r2SCAN predicts that Ag1 Fe2 Ni3 in P4/mmm (remark: doubtful: it relaxed to a cell whose proportions differ from the given one's by over 8%) has an E$_{form}$ of 0.05 eV atom⁻¹. PBEsol gives As1 B2 N1 in I$\bar{4}$2d an E$_{form}$ of -0.19 eV atom⁻¹. rev-vdW-DF2 predicts that Ag1 Au1 Ga4 In2 La2 in C2 (remark: doubtful: it includes the strain energy of another functional's geometry) has an E$_{form}$ of -0.53 eV atom⁻¹. PET-OMAD-S (machine-learned potential) predicts that Ca2Au3Si in Pmm2 has an E$_{form}$ of -0.67 eV atom⁻¹. PBEsol gives Al1 As7 Ga3 In3 in R3m an E$_{form}$ of -0.26 eV atom⁻¹. RPA@r2SCAN predicts that H5 Ir1 Sr2 in I4mm has an E$_{form}$ of -0.62 eV atom⁻¹. optPBE-vdW gives TiTa2Mo3 in P4/mmm an E$_{form}$ of -0.13 eV atom⁻¹. PBEsol gives C1 Ge1 Pb8 in R3m an E$_{form}$ of 0.68 eV atom⁻¹. r2SCAN+rVV10 predicts that Ag1 Au1 Zn2 Zr2 in P$\bar{6}$m2 (remark: doubtful: it includes the strain energy of another functional's geometry) has an E$_{form}$ of -0.35 eV atom⁻¹. optB88-vdW gives SrCu5 in F-43m an E$_{form}$ of -0.01 eV atom⁻¹. HSE06 gives In1 Na2 Nb1 O4 in I$\bar{4}$2m (remark: doubtful: it relaxed to a cell whose proportions differ from the given one's by over 8%) an E$_{form}$ of -2.01 eV atom⁻¹. PET-MAD-S 1.6 (machine-learned potential) gives Ir3 Si1 in I4/mcm an E$_{form}$ of -0.40 eV atom⁻¹. When it is measured, the formation enthalpy is -36.7 kcal/mol (298 K).